Calculated properties

formula  symmetry  case  method  remark  result
CuC₂NH₂Br  -  tellurium-on-bromine substitution (TeBr) in a sheet, x_Te = 16.7%  HISS  -  ionisation energy 5.34 eV
indium gallium aluminum nitride (InGaAl₂N₄)  I4̄  neutral gallium vacancy (VGa), 32-atom supercell  mBJ  doubtful: the cell, or its vacuum, may be too small for this result  total spin moment m_s of the cell 1 μ_B; maximum spin magnetic moment on a single atom 0.182 μ_B
niobium vanadium silicide (Nb₂VSi₂)  P4/mbm  neutral silicon vacancy (Vac(Si)), 30-atom supercell  HSE12s  -  mean density of states in a window of roughly ±0.4 eV centred on E_F 0.423 states/eV per atom
TiNbFe₄ intermetallic  P3̄m1  (101̄0) slab, 4.0 Å thick layer  r²SCAN  doubtful: it includes the strain energy of another functional's geometry  specific surface energy 2.49 J m-2
Mg2SeTe  P4/mmm  (110) surface, 8.6 Å film  mBEEF  -  ionisation energy 5.63 eV
Ta₂Nb₃CN₄  P6̄m2  zirconium-on-niobium substitution (ZrNb) (site 2 of 2), substituted fraction x = 1/12  mBEEF  -  substitutional energy -0.26 eV
Ag₄Al intermetallic  I4/m  (110) slab, 4.5 Å thick layer  HISS  doubtful  mean density of states in a window of roughly ±0.2 eV centred on E_F 0.217 states/eV per atom
MgRh4Ge6  I-42m  -  optPBE-vdW  -  mean density of states in a window of roughly ±0.4 eV centred on E_F 0.242 states/eV per atom
MnSbSe2Br  Pnma  (010) surface, 7.9 Å film  r²SCAN+rVV10  not the ground state  net spin moment 1.00 Bohr magnetons per atom
Ti3Ru2Pt  P4/mmm  -  HSE06  -  mean density of states in a window of roughly ±0.2 eV centred on E_F 0.556 states/eV per atom
TiAl₂ intermetallic  I4₁/amd  silver-on-aluminum substitution (AgAl) (next to 8 Al and 4 Ti), substituted fraction x = 1/16  optPBE-vdW  -  mean density of states in a window of roughly ±0.4 eV centred on E_F 0.477 states/eV per atom
Pt₄SSe₄Te₃  Pm  -  rev-vdW-DF2  -  mean density of states in a window of roughly ±0.4 eV centred on E_F 0.301 states/eV per atom
calcium iridium rhodium germanide (Ca₂IrRhGe₄)  Amm2  -  r²SCAN  -  mean density of states in a window of roughly ±0.4 eV centred on E_F 0.395 states/eV per atom
M-type terbium tantalate  -  (010) slab, 10.9 Å thick layer  r²SCAN  doubtful: the cell isn't fully relaxed  net spin moment 1.00 Bohr magnetons per atom
indium lead fluoride (In₂PbF₄)  -  two-dimensional crystal  r²SCAN  -  lattice parameter along the a axis 4.075 Å; vertical height h between the lowest and highest atoms 5.821 Å
HfGeO4  C2/c  P substituting for O, 1 in 16  PBEsol  -  substitutional energy 7.30 eV